First-principles data

Compound, Case, Method, Remark, Maximum depth d_max of H below the topmost host atom (negative above it) [Å], Nearest approach of the impinging particle to any nitrogen atom [Å], Nearest approach of the impinging particle to any titanium atom [Å], Largest kinetic energy acquired by a recoiling Ti atom of the target [eV], Largest kinetic energy acquired by a recoiling N atom of the target [eV]
clean TiN(100), "one impact of a neutral 5 eV H atom, incident along the normal, aimed at a point 0.1 Å from the highest Ti atom, on a line that passes 0.10 Å from Ti 0.2 Å below the top and 0.10 Å from N 2.2 Å below the top, slab at 0 K", r2SCAN molecular dynamics, "one trajectory, not a mean; leaves out the loss to the electrons, which may be larger", -0.86, 2.20, 1.03, 0.19, 0.06